subsurface interstitial C under the Co/Si-terminated CoSi(100) surface, 1.3 C atoms/nm², most stable site up to 2.15 Å deep; BEEF-vdW on rescaled rev-vdW-DF2 geometries (remark: the same calculation in rev-vdW-DF2 missed its lab check on pure metals); energy relative to adsorbed C 0.75 eV